Computed values

| formula | symmetry | method | result |
|---|---|---|---|
| In2AgSbS2 | I-4m2 | SOGGA11-X | theoretical VBM–CBM gap 1.77 eV |
| YHfAl | P4/nmm | DFT (r2SCAN) | atomic volume 24.6 Å³/atom |